Compound & Case & Functional & Remark & Result \\
\hline
Ge(001)-(2×1), bare except at the reaction site & reaction I* + H* → HI(g) (recombinative desorption) at the two atoms of one dimer (Ge-I and Ge-H), surface supercell of 2.56 nm² & rev-vdW-DF2//r2SCAN+rVV10 & r2SCAN+rVV10 missed its lab check on barriers; a lower path may exist; no saddle was found & reaction barrier 1.86 eV \\
zinc-blende BP & oxygen at an interstitial site (Oᵢ), neutral charge state & HSE06 (partly with r2SCAN force constants) + T-matrix & not checked against measurements; from a small supercell, whose images affect the defect strongly & f_res,min from the phonon scattering phase shifts, sharp or broad resonance 3.8 THz \\
hydrogen-terminated Si(001)-2×1 surface & reaction Ga(CH3)3(g) + H* → Ga(CH3)2* + CH4(g) (exchange with a surface group; the two bonds swap partners) at a surface Ge atom next to Ge, simulation cell of area 2.36 nm² & r2SCAN+rVV10 & not checked against measurements & ΔE‡ relative to the adsorbed reactants 0.84 eV; transition-state energy relative to the separated reactants 0.37 eV; backward activation energy from the adsorbed product complex 1.72 eV; overall kinetic barrier (largest E_later − E_earlier over all pairs of states, counting desorption) 0.84 eV \\
amorphous SiO₂ with one OH group per six Si atoms (Si₃₆O₇₅H₆ model) & reaction Si-O + CH3OH → Si-OCH3 + H-O of one molecule with one Si-O bond, attack on Si bonded to 4 O, cleaving one 1.61 Å bond to O that bridges 2 Si at 141°, site chosen for low product energy & PBE0-D3(BJ) on r2SCAN+rVV10 geometries & not checked against measurements; the glass is a bond-switching model & E(pre-reaction complex) − E(empty glass) − E(free molecule) -0.23 eV \\
low quartz (O₂Si) & tin–phosphorus defect pair (Sn_Si–P_Si), charge 0, spin 1/2, about C1 symmetry, nucleus: O with 1 Si at 1.59 Å and 1 Sn at 1.96 Å, 1.96 Å from the atom with the most spin & HSE06 & - & spin-up minus spin-down p occupation in the atom's PAW sphere 0.040 electrons \\
HI coadsorbed with acac on Mo(110) (acac preadsorbed at 2.3 nm⁻²) & 1.75 nm² cell, acac: acetylacetonate & optB88-vdW//rev-vdW-DF2 & the same calculation in rev-vdW-DF2 missed its lab check on clean surfaces; the layer has a lower arrangement that the search missed & E_ads (negative if bound) -0.51 eV \\
protolytic elimination of H₂ from SiH₂FN(CH₃)₂ + HF to form SiHF₂N(CH₃)₂ in the gas phase & - & PW6B95-D3(BJ)//ωB97X-D3(BJ) & - & ΔrH(298 K) -145.7 kJ mol⁻¹ \\
amorphous oxide with a metal composition of In:Ga:Zn = 1:2:1 & In atom (neighbours O at 2.11, 2.12, 2.14 and 2.18 Å; H at 1.98 Å; nearest metal Ga at 3.18 Å; 1.98 Å from the defect) at an O vacancy holding one H (charge 0; as H on metal; the missing O was bonded to 1 In, 1 Ga and 1 Zn; nearest metals Zn at 1.7 Å, Ga at 2.0 Å, In at 2.6 Å, Ga at 3.1 Å and Ga at 3.3 Å) & r2SCAN & a learned potential made the glass; it may ionize in a larger cell; this form is never the stable one in HSE06 & s contribution to the local spin moment in the PAW sphere 0.036 electrons; on-site p spin magnetisation within the PAW radius 0.018 electrons; on-site d spin population (PAW sphere) 0.005 electrons \\